Calculated properties

DFT-PBEsol gives the Σ73 (981)[-111] symmetric tilt grain boundary in bcc W (remark: the same calculation in r2SCAN missed its lab check) a grain boundary energy per unit area of 1.881 J/m^2.